Within RPBE//rev-vdW-DF2, the reaction Rh(MeCp)(chd)* → Rh(MeCp)* + chd* on Rh(111) precovered with 7.6 CO per nm² (1.57 nm² cell, chd: 1,3-cyclohexadiene) (remark: the barrier may be too high, as the path starts above the reactants' lowest state; any barrier to entering the layer is left out) is found to have a transition-state energy relative to the gas-phase reactant of 2.38 eV.
Within PBE0-D3(BJ)//ωB97X-D3(BJ), the gas-phase dissociative ionization e⁻ + MnCp(CO)(SMe2) → MnCp(SMe2)⁺ + CO + 2 e⁻ (remark: not checked against measurements) is found to have an E$_{th}$ (thermochemical, 0 K) of 5.95 eV.